[RPBE//r2SCAN+rVV10] β-phase Ga₂O₃(010) surface after hydroxylation, with areal densities of 5.8 nm⁻² for terminal OH and 5.8 nm⁻² for bridging OH, reaction O-Sn(NMe2)3* + H2O → O-Sn(NMe2)2(OH)* + HNMe2 (co-reactant's ligand exchange; following O-H* + Sn(NMe2)4 → O-Sn(NMe2)3* + HNMe2; the grafted Sn is bonded to one O and one OH of the surface), 1.37 nm² simulation cell (remark: not checked against measurements; the reference surface relaxed to a lower form): reactant adsorption energy (negative if bound) = -0.28 eV, energy of reaction between isolated reactants and isolated products = -0.97 eV, energy of reaction from isolated reactants to isolated products, at the best site identified = -1.38 eV, pre-desorption reaction energy, from separated reactants to adsorbed products = 0.29 eV
[RPBE on rescaled r2SCAN geometries] hexagonal Ta₅N₆ in P6₃/mcm, F at a vacancy trap on the N sublattice (remark: not checked against measurements; the real crystal is probably full of vacancies, unlike this ideal one): log10 of the vacancy-to-host-atom ratio at which half of the fluorine is trapped at 100 °C = -37.1, log10 of the vacancy-to-host-atom ratio at which half of the fluorine is trapped at 400 °C = -20.8, log10 of the vacancy-to-host-atom ratio at which half of the fluorine is trapped at 800 °C = -13.3
[DD-PBE0 on HSE06 geometries] elemental silicon, complex formed by a Pt substitutional and a Sb substitutional (Pt_Si–Sb_Si), charge 0, spin 1/2, about Cs symmetry, nucleus: Si with 1 Pt at 2.33 Å and 3 Si at 2.33 to 2.36 Å, 2.33 Å from the atom with the most spin: integrated spin magnetization in the atom's Voronoi volume = 0.198 electrons
[HSE06] c-indium sesquioxide, C substituting for O (C_O), total spin moment of 1 μB in the +3 charge state and 0 μB in the +2 charge state (remark: it has rearranged away from the named sites; a lower state was found; one charge is never the lowest (negative U)): mass-weighted displacement ΔQ between charge states +3 and +2 = 7.04 amu^½ Å, maximum atomic displacement between charge states +3 and +2 = 0.58 Å
[HSE06 + transition-state theory with r2SCAN prefactors] H_i in a-In-Si-O (In:Si = 5:1), N = 155 atoms, sample 3 (remark: a learned potential made the glass; the activation energy is too high, to judge by measurements on In-Ga-Zn oxides): base-10 logarithm of the defect diffusivity in cm²/s at 100 °C in the +1 charge state = -20.8, base-10 logarithm of the defect diffusivity in cm²/s at 200 °C in the +1 charge state = -16.6, base-10 logarithm of the defect diffusivity in cm²/s at 300 °C in the +1 charge state = -13.9, base-10 logarithm of the defect diffusivity in cm²/s at 400 °C in the +1 charge state = -12.0
[DD-PBE0] interstitial O in amorphous In-Zn oxide (In:Zn = 1:5) (remark: a learned potential made the glass; not checked against measurements; it may sooner change its charge at most sites; a lower hop is often missed): standard deviation over sites of the lowest single-hop barrier (charge -2, the spare oxide ion moves on) = 0.39 eV, standard deviation over sites of the lowest single-hop barrier (charge 0, the O-O bond passes to another pair of O) = 0.22 eV
[HSE06] wurtzite ZnO doped with Ce (4.17% of cation sites), charge-compensated by cation vacancies (4.17% of cation sites), single-domain, fully relaxed Zn₄₄Ce₂O₄₈ supercell, one special quasi-random structure (remark: the same calculation in r2SCAN+rVV10 missed its lab check): d33 = 8.8 pm/V, d31 = -5.0 pm/V, d15 = -12.4 pm/V, d33,f (clamped film, along c) = 4.35 pm/V
[harmonic transition-state theory on RPBE//rev-vdW-DF2] Ir(CH₂CHCH₂)₃* dissociation to Ir(CH₂CHCH₂)₂(CH₂CHCH)* + H* on O/Ir(111) with 7.4 O atoms/nm², periodic surface cell of 1.61 square nanometres (remark: the barrier may be too low, as DFT didn't follow the whole path; may be too fast, as any rise to the separated fragments isn't counted; the reactant is unbound in this method, so this means little): log10 k_fwd (s⁻¹) at 200 °C = 3.5, log10 k_fwd (s⁻¹) at 300 °C = 5.2, log10 k_fwd (s⁻¹) at 400 °C = 6.4
[HSE06 on r2SCAN geometries] amorphous In-Ga-Zn oxide (In:Ga:Zn = 2:3:1), O atom (neighbours Ga at 1.87 Å (which has 4 O), In at 2.10 Å (4 O), In at 2.25 Å (6 O); 3.1 Å from the defect) at an O vacancy with one H 3.3 Å away (charge 0; as H on metal; the missing O was bonded to 2 In, 1 Ga and 1 Zn; the metals nearest to the vacant site are In at 1.9 Å, In at 2.0 Å, In at 2.6 Å, In at 2.8 Å and Ga at 3.4 Å) (remark: a learned potential made the glass; this form is never the stable one in HSE06): l = 0 component of the spin population in the atom's PAW augmentation sphere = 0.009 electrons, p contribution to the atom's net spin in its projector augmented-wave (PAW) sphere = 0.082 electrons
[LAK ΔSCF on r2SCAN geometries] a-InGaZnO₄ (cooling rate 3 K/ps), Ga atom (with a share of the trapped electrons; neighbours O at 1.87, 1.90 and 1.91 Å; nearest metal Ga at 2.54 Å; 1.59 Å from the defect) at an O vacancy with one H 2.2 Å away (charge -1; as H on metal; the missing O was bonded to 2 Ga and 1 Zn; the metals nearest to the vacant site are Ga at 1.6 Å, Ga at 1.6 Å, Zn at 2.1 Å, Ga at 3.2 Å and Zn at 3.4 Å) (remark: not checked against measurements; a learned potential made the glass; metals trap two of the electrons, and in HSE06 such forms are almost never as stable as charge +1; without the cell's charged background, about 0.2 eV higher per unit of positive charge): Ga 2p XPS binding energy shift vs. the mean over Ga atoms in the defect-free film = -0.33 eV
[HISS] monoclinic HfO2 in P21/c, In on Hf's site next to Lu on Hf's site, net spin 1 μB at charge -1 and 0 μB at charge -2, in a metastable form at charge -1 (remark: one charge is never the lowest (negative U); the pair isn't bound at some charges; such values missed their lab check): effective harmonic phonon energy of the q = -1 potential energy curve in the -1/-2 configuration coordinate diagram = 26 meV, reorganization energy in charge state -2, from the optimized geometry of charge state -1 = 1.48 eV, SHR in charge state -2, from the geometry of charge state -1 = 46, effective harmonic phonon energy of the q = -2 potential energy curve in the -1/-2 configuration coordinate diagram = 28 meV, free-to-bound emission linewidth at 0 K (electron capture in charge state -1) = 0.55 eV
[r²SCAN] a-In–Ga–Zn–O with cation ratio In:Ga:Zn = 1:4:1, Zn atom (bonded to 5 O; to 4 O without the defect; 3.18 Å from the defect) at an O vacancy (charge +2; the missing O was bonded to 2 Ga and 1 Zn; nearest metals Ga at 2.1 Å, Ga at 2.4 Å, Ga at 2.8 Å, Ga at 3.0 Å and Zn at 3.2 Å) (remark: not checked against measurements; a learned potential made the glass; without the cell's charged background, about 0.2 eV higher per unit of positive charge; with the core hole its sign may differ): Zn 1s binding energy shift in the initial-state approximation, relative to the Zn mean in the pristine film = 1.11 eV, initial-state chemical shift of the Zn 1s XPS binding energy from the same atom's defect-free value = 0.40 eV
[RPBE] F segregated to the Σ3 (111)[11̄0] symmetric tilt GB in body-centred cubic W, boundary loaded with 1.44 solute atoms per nm² (remark: the same calculation in r2SCAN missed its lab check): strongest-binding-site segregation energy, relative to the most stable site in bulk W (negative if bound) = -2.60 eV
[HSE06] Ga_Si close to the interface of the a-SiO₂/a-InGaZnO₄ heterostructure, model no. 2, at a depth of 5.7 Å in amorphous SiO₂ from interface 1, 4-fold coordinated by O (remark: one site in one model; shallow levels aren't counted): stable charge state at the VBM of amorphous InGaZnO₄ = 0.00 e, stable charge state with the Fermi level at the conduction band minimum of a-InGaZnO₄ = -1 e
[r2SCAN ΔSCF on HSE06 geometries] Al2O3 on cation-terminated In0.5Ga0.5As(001), O atom (bonded to 1 Al at 1.81 Å, 1 Ga at 1.97 Å and 1 In at 2.15 Å; 5.0 Å from the defect's centre; 0.2 Å into the amorphous Al2O3 from the interface) at an O vacancy (charge +2; at the interface) in a stack (remark: atoms' shifts narrowly missed their lab check; one small model of the interface; the alloy is an ordered stand-in; not converged with the cell's size): O 1s binding energy shift relative to the average inside the defect-free amorphous Al₂O₃ = -0.32 eV
[HSE06 ΔSCF on r2SCAN+rVV10 geometries] beta-Si₃N₄ (0001) (clean surface), surface N atom (bonded to 2 Si, and to Ta of the adsorbate; 0.1 Å below the adsorbate-free surface's top heavy atom) beside reacted Ta(NMe2)5 (split into C8H23N4Ta (on N and Si), H (on N) and C2H6N (on Si)), θ = 0.67 nm⁻² (remark: its lab check passed, but had no case like this; the surface is metastable, as it has a lower form; other products may be lower): binding energy Eb of the nitrogen 1s level with respect to the vacuum level of the surface without adsorbates (calibrated to one measured line) = 402.13 eV, nitrogen 1s core-electron binding energy shift (ΔCEBE) from the same level in the substrate = -0.52 eV
[r2SCAN+rVV10//rev-vdW-DF2] reaction MoO2(acac)2* → MoO2(CH3C(O)CHC(CH2)O)(acac)* + H* on Mo(321) precovered with 5.4 Al per nm², 1.67 nm² cell, acac: acetylacetonate (remark: the same calculation in rev-vdW-DF2 missed its lab check on clean surfaces' barriers): activation barrier relative to the adsorbed reactant = 0.17 eV, apparent activation energy relative to the gas-phase reactant = -6.64 eV
[HSE06] O vacancy near the polar 4H-SiC/SiO₂ interfaces (model 3), 5.6 Å into the amorphous SiO2 from interface 1, the Si face, (0001), of 4H-SiC against SiO2, total charge 0, reaction: Si-Si + H2 → Si-H + H-Si (remark: one path at one site in one model; may include a change elsewhere in the stack; not checked against measurements): formation energy of the initial state from the neutral site and gas-phase H₂ = 0.03 eV, transition-state energy relative to the isolated neutral site and gas-phase H₂ = 1.94 eV, FS energy referenced to the separated reactants, neutral site and gas-phase H₂ = -1.46 eV
[ωB97M-V/SMD//B3LYP-D4] aqueous-phase hydrolysis of the Ge-Si linkage by water in the Ge(SiH₃)(OH)₂-SiH₃ cluster representing SiGe, no added explicit waters, c(etchant) = 1 mol dm⁻³, adduct-free direct pathway (remark: this method missed its lab check): Gibbs energy change ΔG for forming the prereaction complex from the separated reactants at 25 °C = 11.3 kJ mol⁻¹, Gibbs free energy of the transition state (Ge–O formation, Ge–Si cleavage and H transfer) relative to the separated reactants at 25 °C = 180.3 kJ mol⁻¹, ΔG of the product complex vs. separated reactants (25 °C) = -17.1 kJ mol⁻¹
[rev-vdW-DF2] (CH₃)₂NNH₂* dissociation to CH₃N(CH₂)NH₂* + H* on Cl/Rh(111) with 6.0 Cl atoms/nm², periodic surface cell of 1.01 square nanometres (remark: this method missed its lab check on clean surfaces' barriers; any barrier to entering the layer is left out): apparent activation energy relative to the gas-phase reactant = -0.86 eV
[r2SCAN+rVV10] O vacancy close to the interface of a HfO₂/SiO₂ gate stack on Si₀.₇₅Ge₀.₂₅(001) biaxially strained to match Si, 0.3 Å into the Si0.75Ge0.25 from interface 1, the upper (001) face of Si0.75Ge0.25 against SiO2, total charge 0, reaction: Si-Si + H2 → Si-H + H-Si (remark: one path at one site in one model; not checked against measurements): forward barrier height = 2.37 eV, backward barrier = 1.55 eV, reaction energy, ΔE = 0.83 eV
[r²SCAN] CoSi2 in Fm-3m, Rh migration by the vacancy mechanism, on Co's site, paired with a vacancy of Co: Bader charge of Rh in the lowest-energy configuration = -1.73 e, m_Rh, lowest-energy state = 0 μ_B, defect-induced volume change upon relaxation, lowest-energy state = 3.0 Å3, shortest Rh-Si distance in the lowest-energy state = 2.41 Å
[r²SCAN] amorphous InZnO_x (In/Zn = 1/2), O atom (bonded to 1 In and 3 Zn; 2.48 Å from the defect) at an O vacancy (charge 0; the missing O was bonded to 1 In and 3 Zn; nearest metals Zn at 1.6 Å, In at 1.6 Å, Zn at 2.2 Å, Zn at 2.8 Å and In at 3.3 Å) (remark: not checked against measurements; a learned potential made the glass; it may ionize in a larger cell; with the core hole its sign may differ): O 1s binding energy shift in the initial-state approximation, relative to the O mean in the pristine film = 0.42 eV, initial-state chemical shift of the O 1s XPS binding energy from the same atom's defect-free value = 0.45 eV
[r2SCAN ΔSCF on HSE06 geometries] SiO2 on Si3N4, N atom (bonded to 2 Si at 1.69 to 1.75 Å and 1 Al at 1.76 Å; bonded to the added Al; 3.0 Å into the amorphous Si3N4 from the interface) at a Si dangling bond (backed by three N) with Al in place of the Si (charge 0; 1.8 Å into the amorphous Si3N4 from the interface) in a stack (remark: atoms' shifts narrowly missed their lab check; one small model of the interface): N 1s binding energy shift relative to the average inside the defect-free amorphous Si₃N₄ = -0.45 eV
[r2SCAN with half a core hole] a-In–Ga–Zn–O with cation ratio In:Ga:Zn = 1:3:2, O atom (neighbours Ga at 1.93 Å (which has 4 O), Zn at 2.02 Å (4 O), Zn at 2.02 Å (4 O), In at 2.11 Å (4 O); 3.98 Å from the defect) at an O vacancy (charge 0; the missing O was bonded to 1 In, 2 Ga and 1 Zn; nearest metals In at 1.6 Å, Ga at 2.0 Å, Zn at 2.1 Å, Ga at 2.2 Å and Zn at 3.6 Å) (remark: such values missed their lab check; a learned potential made the glass): O K-edge absorption onset shift relative to the same atom without the defect = 0.25 eV, O K-edge XANES centroid shift (same atom, with defect minus without) = -0.08 eV
[r²SCAN] an O vacancy near the interface of HfO2 on Ge(001), 0.2 Å into the amorphous HfO2 from interface 2, the lower (001) face of Ge against HfO2, at a site bonded to 2 Ge + 1 Hf (remark: one site in one model; one charge is only metastable; includes a wider rearrangement of the stack; the same calculation in HSE06 missed its lab check): thermodynamic charge-state transition energy (0/-1) from the top of the germanium valence band = 1.21 eV, thermodynamic charge-state transition energy (0/-2) from the top of the germanium valence band = 0.93 eV
[DD-RSH-CAM] monoclinic GaAl₇N₈ in Cm, Sr substituting for Al (Sr_Al), ordered compound, not a random alloy, Wyckoff site 2a, 4 × N at d_avg = 1.90 Å (remark: a lower state may be missing; this method missed its lab check on levels): zero-phonon line energy E_ZPL for capture of an electron by the defect with charge 0 = 4.00 eV, Franck–Condon relaxation energy on electron trapping by the 0 charge state = 0.83 eV, mean phonon energy of the q → q − 1 electron-capture transition with q = 0 = 69 meV, lower bound on the electron–phonon coupling strength (Huang–Rhys S) for electron capture at defect charge 0 = 12.0, configuration-coordinate crossing-point barrier for electron capture by the 0 charge state = 3.06 eV, vertical emission energy for radiative electron capture by the 0 state = 3.18 eV
[r2SCAN ΔSCF] gallium(III) arsenide, complex formed by Se substituting for As and a Ga-site vacancy (Se_As–V_Ga), charge -2, atom: Ga with 3 As at 2.45 to 2.46 Å and 1 Se at 2.48 Å, 2.5 Å from the defect (remark: such values missed their lab check, which had only other elements; one k-point can split like atoms by about 0.3 eV): Ga 2p binding energy shift with respect to the pristine bulk = -0.18 eV, initial-state Ga 2p binding-energy shift with respect to the pristine crystal = -0.22 eV, final-state term of the Ga 2p CLS (referenced to the defect-free bulk) = 0.04 eV
[HISS] α-quartz silicon dioxide in P3₂21, complex formed by an O-site vacancy and a H interstitial (V_O–Hᵢ), total spin moment of 0 μB in the +1 charge state and 1 μB in the 0 charge state (remark: one charge is never the lowest (negative U); from an extrapolated curve; such values missed their lab check): reorganization energy in charge state 0, from the optimized geometry of charge state +1 = 4.09 eV
[r²SCAN] amorphous InZnO_x (In/Zn = 5/1), O atom (bonded to 4 In; 3.54 Å from the defect) at an O vacancy (charge 0; the missing O was bonded to 3 In; nearest metals In at 1.8 Å, In at 1.9 Å, In at 2.4 Å, Zn at 3.0 Å and In at 3.8 Å) (remark: not checked against measurements; a learned potential made the glass; with the core hole its sign may differ): O 1s binding energy shift in the initial-state approximation, relative to the O mean in the pristine film = 0.16 eV, initial-state chemical shift of the O 1s XPS binding energy from the same atom's defect-free value = 0.13 eV
[DD-PBE0 on HSE06 geometries] cubic diamond (carbon), complex formed by an Al substitutional and a B substitutional (Al_C–B_C), charge +1, spin 1/2, about Cs symmetry, nucleus: C with 3 C at 1.50 to 1.52 Å and 1 Al at 1.80 Å, 2.88 Å from the atom with the most spin, mean of 2 alike (remark: probably depends on the cell's size): ¹³C isotropic hyperfine parameter a_iso = 5.14 MHz, anisotropic ¹³C HFC A_aniso (A∥ = A_iso + 2A_aniso) = 6.52 MHz, integrated spin magnetization in the atom's Voronoi volume = 0.049 electrons
[r2SCAN+rVV10] θ-TaN(0001) terminated by a full layer of NH at the sites of the next N layer, reaction N-TaCl4* + NH2 → N-TaCl3(NH2)* + Cl (ligand's substitution by a radical; following N-H* + TaCl5 → N-TaCl4* + HCl; the grafted Ta is bonded to one N of the surface), 0.89 nm² simulation cell: Bader charge of the reacting Ta atom at the transition state = 2.60 e, Bader charge of the reacting Cl atom at the transition state = -0.72 e, Bader charge of the reacting N atom at the transition state = -1.20 e